Calculated properties

| Formula | Symmetry | Case | Method | d_NN(Rh–N) at q = +2 [angstrom] | off-center displacement of Rh (charge state +2) [angstrom] | d_NN(Rh–N) at q = +1 [angstrom] | off-center displacement of Rh (charge state +1) [angstrom] | d_NN(Rh–N) at q = 0 [angstrom] | off-center displacement of Rh (charge state 0) [angstrom] |
|---|---|---|---|---|---|---|---|---|---|
| h-BN | #194 | Rh on the B site (RhB) | r²SCAN+rVV10 | 1.87 | 1.15 | 1.89 | 1.18 | 1.95 | 1.28 |
| wurtzite GaN | P63mc | Rh on Ga's site | HSE06 hybrid DFT | 1.90 | 0.06 | 1.95 | 0.09 | 2.02 | 0.03 |